Calculated properties

* tetragonal Ba2F6FeI in P4/mmm: r2SCAN+U energy of formation -3.05 eV per atom
* CaMg5N4 in P-3m1: r²SCAN energy of formation -0.88 eV per atom
* trigonal O7Rb2Sn4 in P-3: r²SCAN energy of formation -1.55 eV per atom
* orthorhombic AsK3Te4 in Pnma: r2SCAN+rVV10 energy of formation -0.74 eV per atom
* RbAg3S2 in C2/m: PBE energy of formation -0.39 eV per atom
* RbBiS2 in P63/mmc: r²SCAN energy of formation -0.88 eV per atom
* trigonal Cl6CsLuSr in P-31c: PBE energy of formation -2.35 eV per atom
* rhombohedral CeN5Zr4 in R-3m: r²SCAN energy of formation -1.91 eV per atom
* rhombohedral HfNNaO in R3m: r2SCAN+rVV10 energy of formation -2.26 eV per atom
* tetragonal BaMnPr2S5 in I4/mcm: r²SCAN energy of formation -2.13 eV per atom
* hexagonal CrSe2Tl in P6_3/mmc: BEEF-vdW energy of formation -0.53 eV per atom
* hexagonal Ba3CrTe5 in P6_3/mcm: r²SCAN energy of formation -1.49 eV per atom
* rhombohedral BBrMg3O4 in R3m: PBE energy of formation -2.27 eV per atom
* trigonal Cu3KS2 in P-3m1, no spin: PBE energy of formation -0.53 eV per atom
* monoclinic Cr2Fe3NiPt2 in Pm: r²SCAN energy of formation -0.17 eV per atom
* orthorhombic aluminum oxide bromide in Pmmn: r2SCAN+D4 energy of formation -2.37 eV per atom
* orthorhombic K2PtSb2 in Cmcm: r²SCAN energy of formation -0.55 eV per atom
* monoclinic thorium tellurite in P2_1/c: PBE0 energy of formation -2.02 eV per atom
* trigonal strontium dibromide in P-3m1: PBE energy of formation -2.14 eV per atom [experiment: SrBr2 (P4/n): formation enthalpy -717.6 kJ/mol, or -2.479 eV/atom (298 K)]
* tetragonal europous sulfate in I4_1/amd: r²SCAN energy of formation -2.32 eV per atom
* monoclinic Bi3Br2IrSn in Cm: PBE energy of formation -0.34 eV per atom
* PtTeS in P63/mmc: r2SCAN+rVV10 energy of formation -0.29 eV per atom
* cubic AlHfLiPt in F-43m: r²SCAN energy of formation -0.95 eV per atom
* tetragonal Fe3Rh in P4/mmm: r²SCAN energy of formation -0.15 eV per atom